DFT results

transition-state theory on rev-vdW-DF2//r2SCAN+rVV10 (no better than guessing on published processes) gives the initial uptake of tricarbonyl(2,3-dimethylbutadiene)ruthenium after the inhibitor bis(dimethylamino)dimethylsilane (100 Pa; a layer with a one-molecule gap in each cell wherever it stays, which leaves SiOCH with none) on bare Ru(0001) versus methylated amorphous SiO2 (a model of SiOCH), with 2.8 Si-CH3 and 1.4 OH per nm² (precursor at 10 Pa) (remark: this method missed its lab check on sticking probabilities; first steps on ideal surfaces, not a film's selectivity; one patch of a glass that a learned potential made; the slab may have a lower form; this approach missed its lab check on selectivity; uptake on Ru(0001) may be too high; uptake on SiOCH may be too low) a log10 of the relative uptake rate on Ru(0001) versus SiOCH at 150 °C of 14.3.